Calculated properties

Pnma Ca3SiO (110) on a R-3m Sr2NBr (0001) substrate; r2SCAN+rVV10 with HSE06 band edges; valence offset (film less substrate) 2.21 eV; conduction offset (film less substrate) -0.11 eV
P3_121 GaPO4 (0001) on a P-3m1 CaMg2Sb2 (0001) substrate; r2SCAN+rVV10 with HSE06 band edges; valence offset (film less substrate) -4.65 eV; conduction offset (film less substrate) 0.89 eV
Fm-3m PbSe (100) on a P2_13 FeSi (100) substrate; r2SCAN+rVV10 with HSE06 band edges; valence offset (film less substrate) 0.51 eV
C2/m As2Te3 (100) on an I4/mmm Rb2HgO2 (001) substrate; r2SCAN+rVV10 with HSE06 band edges; valence offset (film less substrate) 0.14 eV; conduction offset (film less substrate) -2.59 eV
I-42d MgGeP2(001) on P-4m2 InGaAs2(001) [zincblende (100)]; r2SCAN+rVV10 (remark: not checked against measurements); valence offset (film less substrate) -0.69 eV; conduction offset (film less substrate) 0.76 eV
F-43m InSb (100) on a Pm-3m BaSnO3 (100) substrate; r2SCAN+rVV10 with HSE06 band edges; valence offset (film less substrate) 2.83 eV; conduction offset (film less substrate) 0.33 eV
Pnma BaCO3 (101) on an I4/mmm Ba2HfS4 (001) substrate; r2SCAN+rVV10 with HSE06 band edges; valence offset (film less substrate) -2.13 eV; conduction offset (film less substrate) 2.51 eV
F-43m InP (110) on a F-43m CdSe (110) substrate; r2SCAN+rVV10 with dielectric-dependent hybrid r2SCAN band edges; valence offset (film less substrate) 0.54 eV
I-42d CdSnP2 (100) on a P-4m2 AlInP2 (001) [zincblende (100)] substrate, fit 4; r2SCAN+rVV10 with HSE06 band edges (remark: not checked against measurements); valence offset (film less substrate) 0.28 eV; conduction offset (film less substrate) -0.71 eV
F-43m YNiBi(110) on F-43m CdTe(110); r2SCAN+rVV10 with HSE06 band edges; valence offset (film less substrate) 1.41 eV; conduction offset (film less substrate) 0.34 eV
Fd-3m Si (100) on a Pbca PdSe2 (001) substrate; r2SCAN+rVV10 with HSE06 band edges; valence offset (film less substrate) -0.11 eV
F-43m SiGe (110) on a P-4m2 AlGaAs2 (100) [zincblende (110)] substrate; HSE (remark: not checked against measurements); valence offset (film less substrate) 0.62 eV; conduction offset (film less substrate) -0.12 eV
Amm2 BaTiO3 (100) on an I4/mmm OsAl2 (001) substrate; r2SCAN+rVV10 with HSE06 band edges; valence offset (film less substrate) -2.91 eV; conduction offset (film less substrate) -0.43 eV
Pnma GeS (100) on a Fm-3m LaN (100) substrate; r2SCAN+rVV10 with HSE06 band edges; valence offset (film less substrate) 0.10 eV; conduction offset (film less substrate) 1.15 eV
F-43m CuI (110) on a F-43m AlSb (110) substrate; r2SCAN+rVV10 with dielectric-dependent hybrid r2SCAN band edges (remark: not checked against measurements); valence offset (film less substrate) -0.67 eV; conduction offset (film less substrate) 0.59 eV
F-43m InP(110) on P-4m2 InGaP2(100) [zincblende (110)], fit 3; r2SCAN+rVV10 with dielectric-dependent hybrid r2SCAN band edges (remark: this method missed its lab check); valence offset (film less substrate) -0.05 eV; conduction offset (film less substrate) -0.41 eV
F-43m AlP (100) on a F-43m ZnS (100) substrate, fit 2; r2SCAN+rVV10; valence offset (film less substrate) 0.13 eV
R-3c Al2O3 (01-12) on a R-3c RhF3 (01-12) substrate; r2SCAN+rVV10 with HSE06 band edges; valence offset (film less substrate) -0.72 eV; conduction offset (film less substrate) 4.28 eV
Pm-3m Ca3PN (100) on an I4/mmm Rb2HgO2 (001) substrate; r2SCAN+rVV10 with HSE06 band edges; valence offset (film less substrate) 3.28 eV; conduction offset (film less substrate) 1.51 eV
P63/mmc Zr2N2S(0001) on P-3m1 Hf2N2S(0001); r2SCAN+rVV10 with HSE06 band edges; valence offset (film less substrate) -0.14 eV; conduction offset (film less substrate) -0.46 eV
P-4m2 AlInP2(112) [zincblende (110)] on P-4m2 AlInAs2(100) [zincblende (110)], fit 4; HSE (remark: not checked against measurements); valence offset (film less substrate) -0.58 eV; conduction offset (film less substrate) 0.19 eV
I-42d CuInTe2 (110) on a F-43m InAs (110) substrate; HSE; valence offset (film less substrate) 0.28 eV
Cmc2_1 Gd3GaO6 (110) on a Cmc2_1 Si2N2O (110) substrate; r2SCAN+rVV10 with HSE06 band edges (remark: 4f levels left out); valence offset (film less substrate) -0.51 eV; conduction offset (film less substrate) -1.84 eV
I4/mcm RbN3 (001) on a Pnnm CaCl2 (010) substrate; r2SCAN+rVV10 with HSE06 band edges; valence offset (film less substrate) 1.40 eV; conduction offset (film less substrate) -0.09 eV